[DFT-r2SCAN] Ag8GaAl2 (space group P21/m), (10-6) surface: surface energy per unit area = 0.9 J/m2